First-principles data

the reaction H₂O + SiH(GeH₃)₃ → Si(OH)(GeH₃)₃ + H₂ in aqueous solution (1 M undissociated species in pure water, implicit solvent only) was studied in ωB97M-V/C-PCM//B3LYP-D4 (remark: checked against only a few measurements), where its ΔG of reaction (25 °C) equals -46.9 kJ mol⁻¹. the reaction HF + SiH₄ → SiH₃F + H₂ in aqueous solution (1 M undissociated species in pure water, implicit solvent only) was studied in LC-ωPBE-D3(BJ)/SMD//B3LYP-D4 (remark: checked against only a few measurements; the continuum hydrates HF too weakly), where its ΔG of reaction (25 °C) equals -82.3 kJ mol⁻¹.